Calculations on the (10-10) surface of Ba2MgF6 in P-3m1 (9.9 Å film) with HSE12+SOC (remark: doubtful: it includes the strain energy of another functional's geometry) yield an E_surf of 0.60 J/m2. Calculations on a tetragonal CuRh8(110) slab in I4/mmm (5.6 Å film) with PBEsol yield an E_surf of 2.67 J/m2. Calculations on an orthorhombic VTi2Ge6(001) slab in C222 (20.0 Å film) with MS-PBEl (remark: doubtful: it includes the strain energy of another functional's geometry) yield an E_surf of 1.61 J/m2. With r²SCAN, we obtain for a tetragonal CuFe4Hf5(101) slab in P4/mmm (9.1 Å film) an E_surf of 2.84 J/m2. With r²SCAN, we obtain for the (100) surface of GaAlAs2 in Imm2 (7.4 Å film) an E_surf of 0.31 J/m2. Calculations on a tetragonal Al3IrLa(100) slab in I4mm (4.3 Å film) with LDA (VWN) (remark: doubtful: it includes the strain energy of another functional's geometry) yield an E_surf of 1.44 J/m2. With r²SCAN, we obtain for a tetragonal Zn2Cu2Ca(100) slab in I4/mmm (8.2 Å film) an E_surf of 1.02 J/m2. With PBEsol, we obtain for a trigonal Pt2RhRu3(11-20) slab in P3m1 (4.1 Å film) an E_surf of 3.01 J/m2. With PBEsol+D3(BJ), we obtain for the (100) surface of In2GaP2Sb in I-4m2 (10.5 Å film) (remark: doubtful: it includes the strain energy of another functional's geometry) an E_surf of 0.79 J/m2. With r²SCAN, we obtain for a tetragonal GaAg2BS4(100) slab in I-4 (11.0 Å film) an E_surf of 0.73 J/m2. Calculations on a tetragonal CuTaTi(100) slab in P4/nmm (8.0 Å film) with r²SCAN+D3(BJ) yield an E_surf of 2.81 J/m2. Calculations on an orthorhombic TaAsTe(001) slab in Immm (12.9 Å film) with r²SCAN+SOC (remark: doubtful: it includes the strain energy of another functional's geometry) yield an E_surf of 1.13 J/m2. Calculations on a monoclinic Sc5S2(001) slab in C2/c (9.3 Å film) with r²SCAN+D3(BJ)-ATM (remark: doubtful: it includes the strain energy of another functional's geometry) yield an E_surf of 1.49 J/m2. Calculations on a cubic Al12Co(001) slab in Im-3 (7.4 Å film) with LDA (remark: doubtful: it includes the strain energy of another functional's geometry) yield an E_surf of 1.15 J/m2. Calculations on a tetragonal Mo4VSi3(101) slab in I4/mcm (10.7 Å film) with vdW-DF3-opt2 (remark: doubtful: it includes the strain energy of another functional's geometry) yield an E_surf of 2.71 J/m2. Calculations on a tetragonal ZnSrF4(001) slab in I41/a (11.6 Å film) with LDA (remark: doubtful: it includes the strain energy of another functional's geometry) yield an E_surf of 0.72 J/m2. With r²SCAN+rVV10, we obtain for a rhombohedral Ga4Ni3Sr3(11-20) slab in R3m (20.5 Å film) (remark: doubtful: it includes the strain energy of another functional's geometry) an E_surf of 1.22 J/m2. With MACE-MPA-0 (machine-learned potential), we obtain for the (11-20) surface of Co3PtCu3 in R3m (6.4 Å film) an E_surf of 1.72 J/m2. With r²SCAN, we obtain for the (100) surface of LaZrTe3 in C2/m (12.6 Å film) an E_surf of 0.30 J/m2. With MS-B86bl, we obtain for the (10-10) surface of Sc2Zn3Al in P63/mmc (13.6 Å film) (remark: doubtful: it includes the strain energy of another functional's geometry) an E_surf of 1.35 J/m2. Calculations on a cubic Co2CrGe(110) slab in Fm-3m (6.0 Å film) with WC (remark: doubtful: it includes the strain energy of another functional's geometry) yield an E_surf of 2.27 J/m2. Calculations on a tetragonal AlZn3La(100) slab in I4mm (4.3 Å film) with SevenNet-l3i5 (machine-learned potential) yield an E_surf of 0.81 J/m2. Calculations on a monoclinic Ga3InN3As(010) slab in Cm (7.0 Å film) with HSE06 (remark: doubtful: it includes the strain energy of another functional's geometry) yield an E_surf of 0.42 J/m2. With HSE06, we obtain for a tetragonal Al3Rh2Nb(110) slab in P4/mmm (10.4 Å film) (remark: doubtful: it includes the strain energy of another functional's geometry) an E_surf of 2.07 J/m2.